SiO₂ (No. 141), Ag_Si, 1 in 10 | DFT (LDA) | total spin moment per cell 1 μ_B | highest spin moment of any atom 0.364 μ_B
InGaN2 (R3m) | DFT (PBE) | a-axis length 3.392 Å | cell length c 16.73 Å